Simulation summary

With HSE06, we obtain for the N_O-Liᵢ complex in monoclinic HfO₂ (lowest-energy configuration for each charge state) (remark: the pair may not be bound; the supercell may bias an open shell's anisotropy; it may have changed its form; a charge isn't stable at this strain; not checked against measurements) a defect level E(+3/+2) − Ev, (001) biaxial strain of +2% of 1.538 eV.

With r²SCAN ΔSCF, we obtain for the mean line of the regular O atoms 3 to 5.5 Å from the metal in the monoclinic HfO2(010) in a stack of monoclinic HfO2(010) between Mo(110) electrodes (remark: one small model of the interface; the oxide's binding energies are probably too high) an O 1s BE (vs. EF, calibrated to one measured line) of 531.12 eV.

With transition-state theory on optB88-vdW//r²SCAN+rVV10, we obtain for the reaction Ru(tmm)(CO)3 → Ru(tmm)(CO)2* + CO (Ru(tmm)(CO)3 = tricarbonyl(trimethylenemethane)ruthenium) on methylated amorphous SiO2 (a model of SiOCH), with 2.8 Si-CH3 and 1.4 OH per nm² (1.45 nm² cell, gas at 10 Pa) (remark: r2SCAN+rVV10 missed its lab check on sticking probabilities; one patch of a glass that a learned potential made; the slab may have a lower form; with estimated vibrations) a log10 of the site-normalized net reaction rate in s⁻¹ at 150 °C, with competing channels neglected of -12.6, a log10 of the site-normalized net reaction rate in s⁻¹ at 250 °C, with competing channels neglected of -10.3, a log10 of the site-normalized net reaction rate in s⁻¹ at 350 °C, with competing channels neglected of -8.7 and a log10 of the site-normalized net reaction rate in s⁻¹ at 450 °C, with competing channels neglected of -7.6.

With RPBE, we obtain for a single Ir adatom at a close-packed step of fcc Co(100) (remark: the same calculation in r2SCAN+rVV10 missed its lab check on metal adatoms; one such structure, met by chance) an Ead from the free atom, after surface incorporation or rearrangement of -6.076 eV.

With scalar-relativistic r²SCAN, we obtain for an isolated pair of neutral Ag and Os atoms (lowest electronic state found) an energy separation of the two lowest-lying electronic configurations found at an internuclear distance of 0.45 Å of 0.17 eV, an energy separation of the two lowest-lying electronic configurations found at an internuclear distance of 0.5 Å of 0.50 eV, an energy separation of the two lowest-lying electronic configurations found at an internuclear distance of 0.6 Å of 0.53 eV, an energy separation of the two lowest-lying electronic configurations found at an internuclear distance of 0.7 Å of 0.11 eV, an energy separation of the two lowest-lying electronic configurations found at an internuclear distance of 0.8 Å of 0.51 eV and an energy separation of the two lowest-lying electronic configurations found at an internuclear distance of 0.9 Å of 0.87 eV.

Calculations on a Si dangling bond backed by two C and one N near the nitrided SiO<sub>2</sub>/4H-SiC(11-20) interface (0.6 Å into the 4H-SiC from interface 1, total charge 0, reaction: Si• + NH3 → Si-NH2 + H) with r2SCAN (remark: one path at one site in one model; the bonds that change differ from those named; not checked against measurements) yield a barrier for the forward reaction of 1.24 eV, a reverse energy barrier of 0.24 eV and a reaction energy ΔEr (EFS − EIS) of 0.99 eV.

Calculations on the reaction cyclo[C(C(C)(CH2))CCHC(CH3)(O)CHCH]* + O* → cyclo[C(C(C)(CH2))CCC(CH3)(O)CHCH]* + OH* on Ru(10-11) with harmonic transition-state theory on r²SCAN+rVV10//rev-vdW-DF2 (remark: the same calculation in rev-vdW-DF2 missed its lab check on barriers; the barrier may be too low, as DFT didn't follow the whole path) yield a 200 °C forward rate constant per site at unit coverages, log10(k/s⁻¹) of -4.2, a 300 °C forward rate constant per site at unit coverages, log10(k/s⁻¹) of -1.2, a 400 °C forward rate constant per site at unit coverages, log10(k/s⁻¹) of 1.0 and a log₁₀(k_−1/s⁻¹), reverse step, per site with θ = 1 for each reacting adsorbate, T = 300 °C of 2.4.

With optB88-vdW//r²SCAN+rVV10, we obtain for the reaction MoO2Cl2 → MoO2Cl* + Cl* at a full inhibitor layer of methanethiol (bound by MeSH → CH3S* + ½ H2; 7.8 per nm²), less one molecule per cell, on Mo (110), bare (slab cell with a surface area of 1.54 nm²) (remark: not checked against measurements; a product has no bond to the surface, and might desorb; its electronic state is in doubt) a reaction energy to the adsorbed products, relative to the separated reactants of -0.55 eV.

With r²SCAN + transition-state theory with r²SCAN vibrations, we obtain for Ru vacancy in RuSi in Pm-3m (remark: this method missed its lab check on diffusion in compounds) a log10 Dd (Dd in cm²/s, diffusivity of the defect itself, T = 300 °C) of -35.1.

With HISS, we obtain for H interstitial in amorphous InGaZnO₄ (cooling rate 270 K/ps) (structure 3, 168 atoms per cell) (remark: a learned potential made the glass; not checked against measurements) a (+1/-1) transition level below the conduction band minimum (most stable site for each charge state, hydride only for charge -1) of -0.70 eV and an E_CBM − ε(+1/-1), each charge state in its own ground-state site of -0.51 eV.

With ωB97M-V//ωB97X-D3(BJ), we obtain for gaseous BaF2 (name: barium difluoride) a cation relaxation energy (E_relaxed − E_neutral geometry) of -0.99 eV and a change in anion energy upon geometry optimization from the neutral structure of -0.06 eV.

Calculations on the surface reaction Ir(CH₃C(CH₂)CH₃)F₅(ads) → IrF₅(ads) + CH₃C(CH₂)CH₃(ads) on IrAl(110) with mixed Al/Ir termination with harmonic transition-state theory on RPBE//rev-vdW-DF2 (remark: the path may rise further; only an estimate, as no saddle converged) yield a log10 kf(200 °C) in s⁻¹ of 9.8, a log10 kf(300 °C) in s⁻¹ of 10.3, a log10 kf(400 °C) in s⁻¹ of 10.6 and a log₁₀(k_−1/s⁻¹), reverse step, per site with θ = 1 for each reacting adsorbate, T = 300 °C of 6.4.

Calculations on the gas-phase reaction MoCpEt(CO)3 + SiH4 → MoCpH(CO)3 + SiH3Et with ωB97M(2)//PBE0-D3(BJ) (remark: not checked against measurements; oxidative addition wasn't searched) yield an enthalpy of activation at 298 K (one step, relative to separated reactants) of 279.3 kJ mol⁻¹.

With r²SCAN with HSE06 band edges, we obtain for interstitial Au in diamond cubic Si in Fd-3m (in the growth that favours it most, with chemical potentials relative to the elements of -0.02 eV for Au) (remark: a lower state may be missing; the defect may not keep this charge in a larger cell; not checked against measurements) a charge-state +2 formation energy (EF at the VB maximum) of 2.69 eV.

Calculations on a Ga atom (bonded to 4 O; 3.19 Å from the defect) at an O vacancy (charge +2; the missing O was bonded to 1 In and 2 Ga; nearest metals Ga at 2.3 Å, In at 2.3 Å, Ga at 2.8 Å, Ga at 3.2 Å and Ga at 3.2 Å) in amorphous 1:3:2 indium-gallium-zinc oxide with r2SCAN (remark: such values missed their lab check; a learned potential made the glass) yield a ⁷¹Ga C_Q of 17.3 MHz and a η (EFG) of 0.18.

With r2SCAN, we obtain for the coherent twin boundary on (111) in Rh in Fm-3m (under 2% compressive biaxial strain in the plane) (remark: not checked against measurements) a fault energy per unit area of 124 mJ/m².